With optB88-vdW, we obtain for Nb2CuAl3 intermetallic (#194) a compression modulus of 147 GPa.